{"compound": "gaseous SiMe2(OtBu)", "system": "name: (tert-butoxo)dimethylsilicon", "method": "r2SCAN-D4//ωB97X-D3(BJ)", "remark": "not checked against measurements", "vertical ionization energy [eV]": 7.01, "adiabatic ionization energy [eV]": 5.83, "vertical electron affinity [eV]": 0.19, "adiabatic electron affinity [eV]": 0.80, "anion vertical detachment energy [eV]": 1.36}
{"compound": "Mg in place of Al paired with a vacancy of N at the 180° domain wall on (10-10) in wurtzite AlN", "system": "the zigzag inversion boundary IDB*, charge +2, defect at (0.333, 0.667, 0) and (0.333, 0.667, -0.5) of the non-polar parent's cell, one defect per 93 Å² of wall, wall moving held flat", "method": "r2SCAN on r2SCAN+rVV10 geometries", "remark": "not checked against measurements; uncorrected for its images' field, which can attract the wall", "barrier for the wall to step through the defect (easier direction) [eV]": 2.111, "barrier for the wall to step through the defect (harder direction) [eV]": 3.375, "highest overall climb for the wall to pass the defect (easier direction) [eV]": 3.792, "highest overall climb for the wall to pass the defect (harder direction) [eV]": 3.839}
{"compound": "p(2×2) asymmetric-dimer reconstruction of clean Ge(100)", "system": "Al atom (in CH3AlCl; bonded to C and Cl, and to 2 Ge of the surface) of reacted AlMe2Cl (split into CH3AlCl (on Ge) and CH3 (on Ge)), adsorption density 0.78 nm⁻²", "method": "r2SCAN on r2SCAN+rVV10 geometries", "remark": "other products may be lower", "Bader charge of Al (ground state) [e]": 2.12, "Bader charge of Al (with the core hole, counting its charge) [e]": 1.49, "adsorbate's gain of Bader electrons with the core hole (which overstates the charge transfer)": 1.19}
{"compound": "tetragonal ZrO2 (P42/nmc) with cation sites 6.25% occupied by Sn and O sites 1.56% vacant, uncompensated", "system": "stress-free, Zr30Sn2O63 SQS supercell, one configuration", "method": "DFT-LDA", "remark": "not checked against measurements", "shortest edge of the pseudocubic cell [Å]": 5.035, "middle edge of the pseudocubic cell [Å]": 5.038, "longest edge of the pseudocubic cell [Å]": 5.125}
{"compound": "bare Ru(0001) surface", "system": "bis(ethylcyclopentadienyl)ruthenium adsorbed on a full inhibitor layer of (dimethylamino)trimethylsilane (bound by SiMe3(NMe2) → SiC5H14N* + ½ H2; 1.9 per nm²), in-plane cell area 1.57 nm²", "method": "r2SCAN+rVV10", "remark": "not checked against measurements", "molecular adsorption energy (negative if bound) [eV]": -0.63}
{"compound": "α-quartz silica", "space_group": "#154", "system": "substitutional vanadium on the Si site, charge 0, spin 1/2, about C2 symmetry, nucleus: O with 1 Si at 1.61 Å and 1 V at 1.77 Å, 1.77 Å from the atom with the most spin, mean of 2 alike", "method": "HSE06 hybrid DFT", "principal ¹⁷O hyperfine value (smallest in size) [MHz]": -7.75, "principal ¹⁷O hyperfine value (middle in size) [MHz]": 8.24, "principal ¹⁷O hyperfine value (largest in size) [MHz]": 13.7, "core-polarization part of the isotropic ¹⁷O hyperfine coupling [MHz]": 1.64}
{"compound": "isolated neutral F–La atom pair", "system": "lowest electronic state located, positive if the negative end points away from La", "method": "scalar-relativistic r2SCAN", "dipole moment (0.2 Å apart) [D]": 5.55, "dipole moment (0.25 Å apart) [D]": 4.60, "dipole moment (0.3 Å apart) [D]": 2.55, "dipole moment (0.4 Å apart) [D]": -0.79, "dipole moment (0.45 Å apart) [D]": -0.23, "dipole moment (0.5 Å apart) [D]": 0.23}
{"compound": "CHCHCH* → C2H2* + CH* reaction on silicon-terminated PtSi(011) (axes b < a < c)", "method": "harmonic transition-state theory on RPBE//rev-vdW-DF2", "remark": "the surface itself rearranges", "log10 of the forward rate constant in s⁻¹ (200 °C)": -13.4, "log10 of the forward rate constant in s⁻¹ (300 °C)": -8.7, "log10 of the forward rate constant in s⁻¹ (400 °C)": -5.4, "log10 of the backward rate constant in s⁻¹ (300 °C, per site at unit coverages)": 2.1}